First-principles data

Crystal & Space group & System & Theory & Result \\
\hline
NaCl-type scandium bismuthide & - & +0.5% uniaxial deformation along [111] & PBEsol & density of states within about 0.2 eV of the Fermi level 0.198 states/eV per atom; mean Fermi velocity 6.459 10⁵ m/s; energy relative to the unstrained cell 0.120 meV/atom; uniaxial stress, positive in tension 0.306 GPa \\
Ga3AlP2Sb2 & Amm2, No. 38 & - & MACE-MPA-0 (machine-learned potential) & elastic Debye temperature 304.9 K \\
MnAuAl4 & I422, No. 97 & - & LDA & magnetic moment 0.32 μB per atom \\
B2 TiRu & - & +2.4% uniaxial deformation along [110] & PW91 & lowest optical phonon at the zone centre (negative if imaginary) 198.5 cm⁻¹ \\